DFT results

With DFT (PBEsol), we obtain for ordered Ga₀.₅Al₀.₂₅In₀.₂₅O (R-3m) (1 + 1 superlattice) a formation energy per atom of -1.64 eV per atom.

Calculations on AgCuAl2Se2Te2 (C2) with DFT (PBEsol) yield a cell volume per atom of 25.4 Å3/atom.

Calculations on AgCuPd₄Fe₂ (P4/mmm) (1 + 1 superlattice) with WC yield a DOS within ~0.4 eV of E_F of 0.711 states/eV per atom, a spin polarization P close to the Fermi level of -47.42 %, a largest local spin magnetic moment μ_spin of 2.926 Bohr magnetons, a MAE (positive for easy axis) of -0.004 meV atom⁻¹, a MAE per unit volume (positive for easy-axis anisotropy) of -0.041 MJ/m³ and an orbital part of the moment on the most strongly magnetic element of 0.079 Bohr magnetons.

Calculations on ZnAg₂BaSi (Imm2) with HSEsol yield a cell volume per atom of 22.1 Å3/atom.

Calculations on MoPt2-type Pt₂V with WC yield a DOS within ~0.4 eV of E_F of 0.725 states/eV per atom.

Calculations on ordered Cd₀.₅Hg₀.₅Se (P-4m2) (3 + 3 superlattice) with CHGNet 0.3.0 (machine-learned potential) yield a cell volume per atom of 30.4 Å3/atom.

With r2SCAN meta-GGA, we obtain for GdZn2SiGe (P4/mmm) (1 + 1 superlattice) a net spin moment of 1.44 μ_B/atom.

Calculations on Cu₂LaCaGe₄ (Amm2) with HSE06 hybrid DFT yield a cell volume per atom of 19.8 Å3/atom.

With DFT (PBEsol), we obtain for HfCrCN (Pmma) (2 + 2 superlattice) a cell volume per atom of 10.4 Å3/atom.

With DFT-LDA, we obtain for V3Cr3Sn2 (R-3) (2 + 2 superlattice) a DOS within ~0.4 eV of E_F of 0.783 states/eV per atom.

Calculations on ZnMgSrBaN (Pmmm) (1 + 1 superlattice) with BLYP+SOC yield a DOS within ~0.4 eV of E_F of 0.652 states/eV per atom.

With RPA@r2SCAN, we obtain for Pd₂HfCd (Fm-3m) a formation energy per atom of -0.62 eV per atom.

Calculations on GaTaNb (P6₃/mmc) with r2SCAN meta-GGA yield a cell volume per atom of 16.8 Å3/atom.

With SCAN, we obtain for FeRuSi4 (P4/mmm) (1 + 1 superlattice) a R at 589 nm of 42.15 %, a refractive index at 589 nm of 3.938, a k at 589 nm of 1.688, a refractive index at 193 nm of 2.672 and a k at 193 nm of 2.859.

Calculations on Co₄Pt (I4/m) with r2SCAN meta-GGA yield a net spin moment of 1.56 μ_B/atom.

Calculations on TiGeO₄ (P2₁) (2 + 2 superlattice) with r2SCAN meta-GGA yield a cell volume per atom of 17.7 Å3/atom.